Calculated properties

Task: estimate the HSE06 on r²SCAN geometries result for an H atom (neighbours Ga at 1.56 Å (which has 3 O); nearest O at 2.28 and 2.43 Å) at interstitial H (charge -1; as H on metal; nearest metals Ga at 1.6 Å, In at 2.5 Å, In at 2.5 Å, Zn at 2.6 Å and Ga at 2.6 Å) in underdense amorphous InGaZnO$_{4}$ of density 5.53 g/cm³ (remark: such values missed their lab check, which had only other elements; a learned potential made the glass; usually not the lowest form at this charge).
Answer: electric quadrupole coupling constant C_Q of the ²H nucleus 0.075 MHz and EFG asymmetry parameter η 0.07

Q: What does HSE06 on r²SCAN geometries give for an H atom (of a hydroxyl; nearest O at 1.004 and 1.61 Å; its O has In at 2.13 Å (which has 6 O), In at 2.18 Å (6 O), In at 2.51 Å (5 O)) at interstitial H (charge -1; as a hydroxyl; nearest metals In at 2.8 Å, In at 2.8 Å, In at 2.9 Å, In at 3.0 Å and In at 3.1 Å) in amorphous In-Ga-Zn-O (In:Ga:Zn = 2:1:1) (remark: such values missed their lab check, which had only other elements; a learned potential made the glass; it may ionize in a larger cell; metals trap two of the electrons, and in HSE06 such forms are almost never as stable as charge +1; includes a lasting rearrangement of the glass)?
A: The electric quadrupole coupling constant C_Q of the ²H nucleus is 0.186 MHz and the EFG asymmetry parameter η is 0.05.

Q: What does LAK on r²SCAN geometries give for an H atom (of a hydroxyl; nearest O at 0.970 and 2.37 Å; its O has Ga at 1.92 Å (which has 3 O), In at 2.32 Å (6 O), In at 2.34 Å (6 O)) at an O vacancy holding two H (charge +2; as one H on metal and a hydroxyl; the missing O was bonded to 2 In and 2 Ga; nearest metals Ga at 2.0 Å, In at 2.2 Å, Ga at 2.2 Å, In at 2.7 Å and Ga at 3.4 Å) in non-crystalline In-Ga oxide of metal composition In:Ga = 3:1 (remark: such values missed their lab check, which had only other elements; a learned potential made the glass)?
A: The electric quadrupole coupling constant C_Q of the ²H nucleus is 0.289 MHz and the EFG asymmetry parameter η is 0.04.

Task: estimate the LAK on r²SCAN geometries result for an H atom (neighbours Zn at 1.61 Å (which has 3 O), Zn at 1.80 Å (4 O); nearest O at 2.76 and 2.91 Å) at an O vacancy holding one H (charge -1; as H on metal; the missing O was bonded to 1 In and 2 Zn; nearest metals Zn at 1.9 Å, Zn at 2.2 Å, In at 2.4 Å, In at 2.8 Å and Zn at 3.1 Å) in amorphous In-Ga-Zn-O (In:Ga:Zn = 2:1:3) (remark: such values missed their lab check, which had only other elements; a learned potential made the glass; it may ionize in a larger cell; metals trap two of the electrons, and in HSE06 such forms are almost never as stable as charge +1).
Answer: electric quadrupole coupling constant C_Q of the ²H nucleus 0.061 MHz and EFG asymmetry parameter η 0.44